We ran PBE on orthorhombic TbIrGe (Pnma) and found that its formation energy per atom is -0.91 eV per atom.

When LiLuPtAl (F-43m) is calculated with r2SCAN, the volume is 17.0 Å^3/atom.

We ran r2SCAN on szomolnokite (FeSO4·H2O) (C2/c) and found that its crystal density is 3.10 g/cc, its energy relative to competing phases is 4 meV atom⁻¹ and its E_coh is 4.30 eV per atom. In the lab, it shows a density of 2.97 g/cm³ (monoclinic).

We ran PBE on cubic Sr3AsCl3 (Pm-3m) and found that its formation energy per atom is -2.08 eV per atom.

We ran r2SCAN on tetragonal HfIr2Sn2Sb (P-4m2) and found that its volume is 21.2 Å^3/atom.

When Ce2NiN2 (I4/mmm) is calculated with r2SCAN, the modulus of rigidity (G) is 68.6 GPa and the modulus of elasticity in tension is 177 GPa.

We ran PBE+U on orthorhombic MnCrO4 (Cmcm) and found that its formation energy per atom is -1.94 eV per atom.

We ran r2SCAN on Li6Mg4O7 (R-3m) and found that its modulus of rigidity (G) is 99.5 GPa.

We ran r²SCAN+rVV10 on tetragonal Hg2GeTe4 (I-4) and found that its crystal density is 7.17 g/cc, its energy relative to competing phases is -17 meV atom⁻¹ and its E_coh is 2.35 eV per atom.

We ran r2SCAN on IrGe (P213) and found that its modulus of rigidity (G) is 41.1 GPa and its modulus of elasticity in tension is 111 GPa.

When VSiB (Pmmm) is calculated with r2SCAN, the calculated energy band gap is 0.00 eV.

When SrIrIn (Pnma) (no spin) is calculated with r2SCAN, the crystal density is 9.18 g/cc, the E_coh is 4.22 eV per atom and the DOS at E_F is 0.42 per eV per atom.

We ran HSE06 on rhombohedral BaPb2I6 (R-3) and found that its calculated energy band gap is 3.72 eV.

We ran r2SCAN on tetragonal KMg2Mn2As3 (P4mm) and found that its net spin moment is 0.00 μB per atom.

When orthorhombic CoReO4 (Cmmm) is calculated with r²SCAN+U+rVV10, the crystal density is 8.07 g/cc and the energy relative to competing phases is -16 meV atom⁻¹.

We ran r²SCAN, of the electrons alone on WSeS (R3m) and found that its real part of the refractive index is 3.358 and its birefringence is 1.312.

We ran r2SCAN on Cs4CuAlTe4 (I222) and found that its volume is 42.9 Å^3/atom.

We ran PBEsol+U+V (U and V by linear response) on cubic Ni7O8 (Fm-3m) (element: Ni) and found that its largest atomic magnetic moment from PBEsol+U+V is 1.68 μ_B.

We ran r²SCAN+rVV10 on OsTe2 (Pnnm) and found that its energy released on O2 uptake is 3.17 eV per molecule and its first-step O2 uptake by mass is 21.6 %.

When monoclinic Fe(SCN)2 (C2/m) is calculated with r²SCAN+rVV10, the crystal density is 2.49 g/cc, the energy relative to competing phases is 365 meV atom⁻¹ and the E_coh is 5.05 eV per atom.

When rhombohedral UMo4Ir15 (R-3m) (compare: mixture) is calculated with LDA against the same mixture, the LDA decomposition energy (compound minus competing-phase mixture) is 38 meV atom⁻¹.

When orthorhombic GdAlC (Cmcm) is calculated with r2SCAN, the incompressibility is 101 GPa.

We ran r²SCAN+U+rVV10 on Sr2MnO3F (P4/nmm) and found that its formation energy per atom is -3.03 eV per atom.

When zinc-blende MgS is calculated with PBE, the net spin moment is 0.00 μB per atom.

We ran PBE on LiCa2Ga (Fm-3m) and found that its crystal density is 2.47 g/cc, its energy relative to competing phases is -5 meV atom⁻¹, its E_coh is 2.29 eV per atom and its DOS at E_F is 0.64 per eV per atom.

When monoclinic Li4Sr3Ti2N6 (C2/m) is calculated with r2SCAN, the net spin moment is 0.00 μB per atom.

We ran r2SCAN on rhombohedral KLaSe2 (R-3m) and found that its ion-clamped dielectric constant (r²SCAN) is 4.84.

When monoclinic NbS2Br2 (C2/m) is calculated with HSEsol, the calculated min. direct gap is 2.43 eV, the crystal density is 4.15 g/cc and the energy relative to competing phases is -61 meV atom⁻¹.

When monoclinic Cu2Fe(CN)4 (C2/m) is calculated with r2SCAN, the maximum on-site magnetic moment is 3.39 μ_B, the saturation magnetization is 0.00 T and the energy by which FM order is favored over the best competing order is -31 meV per magnetic atom.

We ran r2SCAN on trigonal TlBeCl4 (P-3) and found that its formation energy per atom is -1.29 eV per atom.

When rhombohedral BeMoF6 (R-3) is calculated with r²SCAN+U, the crystal density is 4.16 g/cc and the energy relative to competing phases is 90 meV atom⁻¹.

We ran r²SCAN+rVV10 on trigonal In2S (P-3m1) and found that its formation energy per atom is -0.39 eV per atom.